Simulation summary

According to r2SCAN+rVV10, Ag2CdSnSe2S2 (C2) has a per-atom electron population of the occupied Ag(4d) states of 9.8, an Ag 4d-band center vs. VBM (occupied states) of -3.24 eV, a per-atom electron population of the occupied Cd(4d) states of 10, a Cd 4d-band center vs. VBM (occupied states) of -8.47 eV, a per-atom electron population of the occupied Sn(5s) states of 1.2 and a Sn 5s-band center vs. VBM (occupied states) of -8.67 eV.

According to DFT (r2SCAN), LaGd3S6 (P2_1/m) has a per-atom electron population of the occupied La(5d) states of 1.7, a per-atom electron population of the occupied La(4f) states of 0.2, a La 4f-band center vs. VBM (occupied states) of -1.57 eV, a per-atom electron population of the occupied Gd(5d) states of 1.8, a per-atom electron population of the occupied Gd(4f) states of 7.1 and a Gd 4f-band center vs. VBM (occupied states) of -4.32 eV.

At the DFT (r2SCAN) level, CrTiS3 (R-3) shows a per-atom electron population of the occupied Cr(3d) states of 4.7, a barycentre of the filled part of the Cr 3d band referenced to the Fermi energy of -3.00 eV, a per-atom electron population of the occupied Ti(3d) states of 2.7, a barycentre of the filled part of the Ti 3d band referenced to the Fermi energy of -3.12 eV, a per-atom electron population of the occupied S(3p) states of 4.7 and a barycentre of the filled part of the S 3p band referenced to the Fermi energy of -3.95 eV.

According to DFT (r2SCAN), Mg3Rh2Ga7 (C2/c) has a per-atom electron population of the occupied Rh(4d) states of 8.5, a barycentre of the filled part of the Rh 4d band referenced to the Fermi energy of -3.11 eV, a per-atom electron population of the occupied Ga(4s) states of 1.2, a barycentre of the filled part of the Ga 4s band referenced to the Fermi energy of -6.61 eV, a per-atom electron population of the occupied Ga(4p) states of 2.3 and a barycentre of the filled part of the Ga 4p band referenced to the Fermi energy of -3.64 eV.

At the r2SCAN+rVV10 level, NaBiSn2Br8 (P2/m) shows a per-atom electron population of the occupied Br(4p) states of 5.4 and a Br 4p-band center vs. VBM (occupied states) of -2.46 eV.

At the r2SCAN+U level, LaNiTeO6 (C2) shows a per-atom electron population of the occupied La(5d) states of 1.0, a La 5d-band center vs. VBM (occupied states) of -3.36 eV, a per-atom electron population of the occupied La(4f) states of 0.2, a La 4f-band center vs. VBM (occupied states) of -2.22 eV, a per-atom electron population of the occupied Ni(3d) states of 8.0 and a Ni 3d-band center vs. VBM (occupied states) of -3.34 eV.

At the DFT (r2SCAN) level, Hf6Fe5Ga (Immm) shows a per-atom electron population of the occupied Hf(5d) states of 3.1, a barycentre of the filled part of the Hf 5d band referenced to the Fermi energy of -2.25 eV, a per-atom electron population of the occupied Fe(3d) states of 6.9, a barycentre of the filled part of the Fe 3d band referenced to the Fermi energy of -1.62 eV, a per-atom electron population of the occupied Ga(4s) states of 1.1 and a barycentre of the filled part of the Ga 4s band referenced to the Fermi energy of -7.23 eV.

At the r2SCAN+rVV10 level, C13H8CuN7S (P21/m) shows a per-atom electron population of the occupied Cu(3d) states of 9.6, a Cu 3d-band center vs. VBM (occupied states) of -1.20 eV, a per-atom electron population of the occupied C(2p) states of 2.4, a C 2p-band center vs. VBM (occupied states) of -6.10 eV, a per-atom electron population of the occupied N(2p) states of 3.2 and a N 2p-band center vs. VBM (occupied states) of -5.42 eV.